Computed values

Formula & Symmetry & Case & Method & Cleaving energy [J/m2] \\
\hline
indium monoiodide (InI) & Cmcm & nanosheet, number of layers: 2 & rev-vdW-DF2 & 0.4 \\
orthorhombic GeS & Pnma & sheet, 3 layers & rev-vdW-DF2 & 0.5 \\